First-principles data

Formula, Case, Functional, Remark, Result
Al₀.₂₅Ga₀.₇₅N/Si₃N₄ heterostructure formed on the polar surfaces of Al₀.₂₅Ga₀.₇₅N, "interstitial H (charge +1; 5.1 Å into the Al0.25Ga0.75N from the interface at the N face (000-1) of Al0.25Ga0.75N; nearest its centre are H at 0.0 Å, N at 1.0 Å and Al at 2.0 Å) in a stack", PBEsol on HSE06 geometries, atoms' shifts narrowly missed their lab check; one small model of the interface, defect-induced initial-state N 1s CLS of a single atom at 1.0 Å from the centre of the defect 0.94 eV; defect-induced initial-state Al 2p CLS of a single atom at 2.0 Å from the centre of the defect 0.42 eV; defect-induced initial-state Ga 2p CLS of a single atom at 2.3 Å from the centre of the defect 0.35 eV; defect-induced initial-state N 1s CLS of a single atom at 2.4 Å from the centre of the defect 0.50 eV; defect-induced initial-state Al 2p CLS of a single atom at 2.4 Å from the centre of the defect 0.32 eV; defect-induced initial-state Ga 2p CLS of a single atom at 2.5 Å from the centre of the defect 0.36 eV
argutite (GeO₂), "Bᵢ defect, charge state +3, free-carrier scattering neglected, defect concentration 1 × 10²⁰ cm⁻³, T = 300 K, RTA", HSE06 (partly with r2SCAN force constants) + T-matrix and Boltzmann transport, the same calculation in r2SCAN missed its lab check on dopants that give free carriers; the defect's scattering is probably a little low, phonon frequency at 50% cumulative lattice thermal conductivity 3.3 THz; Λ_ph at 50% cumulative κ_ph 74 nm